Q: What does rev-vdW-DF2 give for the band of the antisymmetric Ru-C stretch of CH bonded to two C and Ru (mixed with the skeletal bend at CH bonded to two C and Ru; one mode per cell) at the reacting site after the step Si-H* + RuCp2 → Si-Ru(C5H5)* + CpH on Si(100)-(2×1), with one H on each dimer atom (1.2 nm² cell) (remark: not checked against measurements; the product may have lower forms)?
A: The IR intensity per cell with the field normal to the surface is 1.4 km/mol.

Q: What does GGA-PBEsol give for the band of the umbrella of CH3 bonded to N (2 modes per cell) at the reacting site after the step O-H* + O-Hf(NEtMe)3* → (O)2Hf(NEtMe)2* + HNEtMe (earlier: Hf(NEtMe)4 binds at O-H and loses NEtMe as HNEtMe) on a-SiO2 (4.1 OH/nm²) (1.5 nm² surface cell) (remark: not checked against measurements; one small patch, and a learned potential made the glass; the product may have lower forms; rough, from few k-points)?
A: The in-plane infrared intensity Ix + Iy per cell is 7.6 km/mol.